Calculated properties

We ran DFT-PBEsol on monoclinic Au2CuSn3 (Cm) ((010) biaxial strain, ε = -1%) and found that its theoretical Eg is 0.0 eV. When orthorhombic HgZn3S2Se2 (Pmm2) is calculated with DFT (r2SCAN), the theoretical Eg is 1.1 eV. When BiVTe4 (P-6m2) is calculated with PBE+D3(BJ), the theoretical Eg is 0.0 eV. We ran HSE06@PBE on In2AlP2As (P3m1) (at 1 GPa) and found that its theoretical Eg is 1.6 eV.